First-principles data

oxygen on Pt_ML/Ru(0001) exposed to 30 L O2 at 400 K by kinetic Monte Carlo on the mean of r2SCAN and BEEF-vdW => θO 0.00 ML
O on Co(0001) exposed to 3 L O2 at 350 K by kinetic Monte Carlo on r2SCAN (our DFT code) => θO 0.082 ML
O on Ir(111) exposed to 30 L O2 at 400 K by kinetic Monte Carlo on PET-MAD (a learned potential) => θO 0.67 ML
oxygen adsorbed on +2%-strained Pt(111) after dosing 10 L O2 at 450 K by kinetic Monte Carlo on PET-MAD (a learned potential) => θO 0.58 ML
O on Zr(0001) exposed to 3 L O2 at 600 K by kinetic Monte Carlo on the mean of r2SCAN and BEEF-vdW => θO 0.21 ML
O on Mo(110) exposed to 30 L O2 at 300 K by kinetic Monte Carlo on BEEF-vdW (VASP) => θO 0.97 ML
oxygen on Rh_ML/Pt(111) exposed to 1000 L O2 at 250 K by kinetic Monte Carlo on PET-MAD (a learned potential) => θO 0.88 ML
O on Pd(111) exposed to 30 L O2 at 400 K by kinetic Monte Carlo on r2SCAN (our DFT code) => θO 0.16 ML